Computed values

PBEsol (partly with r2SCAN force constants) + T-matrix and Boltzmann transport predicts that the P_C defect in 4H-carborundum (space group P6_3mc) (4H polytype, quasicubic carbon site, +1 charge state, defect density 1 × 10²⁰ cm⁻³, without phonon-electron scattering, orientational average) (remark: the same calculation in r2SCAN missed its lab check on dopants that give free carriers; the defect's scattering is probably a little low) has a phonon thermal conductivity k_ph at 300 K for a Casimir length of 20 nm of 26.0 W/m·K, a phonon thermal conductivity k_ph at 300 K for a Casimir length of 100 nm of 60.3 W/m·K and a phonon thermal conductivity k_ph at 300 K for a Casimir length of 1000 nm of 133 W/m·K.